Computed values

r2SCAN50+SOC predicts that Lu2 Mg1 O6 Si1 in R3̄, #148 has a theoretical minimum direct band gap of 10.51 eV.
vdW-DF2 gives I3 K2 Rb1 in P3̄m1, #164 a theoretical minimum direct band gap of 3.491 eV.
GW (G0W0 from r2SCAN) predicts that Cu1 Se1 Te1 Y1 in R3̄m, #166 has a theoretical minimum direct band gap of 2.487 eV.
DFT-HSE06 gives ordered Mg₀.₇₅Zn₀.₂₅O in Pm3̄m, #221 a theoretical minimum direct band gap of 5.301 eV.
B3PW91 predicts that BaPdO3 in P6322 has a theoretical minimum direct band gap of 3.844 eV.
DFT (LDA) predicts that ordered CsPbICl₁.₅Br₀.₅ in Amm2, #38 has a theoretical minimum direct band gap of 1.429 eV.
MN15 gives Mg1 Se1 Te2 Zn2 in Imm2, #44 a theoretical minimum direct band gap of 3.521 eV.
DFT-HSE06 gives HfZrO4 in Cmmm (at 9 GPa) a theoretical minimum direct band gap of 5.342 eV.